First-principles data

compound; functional; remark; Eth (thermochemical, 0 K) [eV]
gas-phase dissociative electron attachment e⁻ + GaEt2 → GaEt + C2H5⁻; B2GP-PLYP-D3(BJ)//ωB97X-D3(BJ); not checked against measurements; 1.57